r²SCAN run on Hf2In4Y (I4/mmm, #139) finished: λ at the reflectance dip = 740 nm, reflectivity at the bottom of the spectral dip = 46 %